compound  symmetry  system  method  density of states within about 0.4 eV of the Fermi energy [states/eV per atom]
Zr3O  R-3c  Pb substituting for Zr, 1 in 24  mBEEF  0.596